Simulation summary

surface reaction CH3C(O)CHCHC(CC)CC_ads → CH2C(O)CHCHC(CC)CC_ads + H_ads on single-crystal Ru(10-11) by r²SCAN+rVV10//rev-vdW-DF2 (remark: not checked against measurements) -> surface reaction energy ΔE, each adsorbate in its own cell -0.66 eV
reaction Mo(N(CH3)2)2* + O* → Mo(CH3NCH2)(N(CH3)2)* + OH* on Mo(110) by r²SCAN+rVV10//rev-vdW-DF2 (remark: this method puts whole depositions too far uphill) -> surface reaction energy ΔE, each adsorbate in its own cell 0.29 eV
surface reaction AlCl2_ads → AlCl_ads + Cl_ads on single-crystal Rh(211) by r²SCAN+rVV10//rev-vdW-DF2 (remark: this method puts whole depositions too far uphill; the slab's lower magnetic state isn't used) -> surface reaction energy ΔE, each adsorbate in its own cell -0.34 eV
CH3CO + O → CH2CO + OH reaction with all species adsorbed on Ir(211) by RPBE//rev-vdW-DF2 (remark: not checked against measurements) -> surface reaction energy ΔE, each adsorbate in its own cell 0.40 eV
methylated amorphous SiO2 as a model for SiOCH, with 2.8 Si–CH3 nm⁻² and 1.4 OH nm⁻², reaction O-H* + Ru(C6H6)(chd) → O-Ru(C6H6)(chd·H)* (Ru(C6H6)(chd) = (benzene)(1,3-cyclohexadiene)ruthenium) at a full inhibitor layer of bis(dimethylamino)dimethylsilane (bound by SiMe2(NMe2)2 + H* → SiC4H12N* + C2H7N; 0.7 per nm²), lateral cell area: 1.45 nm² by rev-vdW-DF2//r²SCAN+rVV10 (remark: not checked against measurements; one patch of a glass that a learned potential made; the slab may have a lower form) -> reaction energy to the adsorbed products, relative to the separated reactants -0.04 eV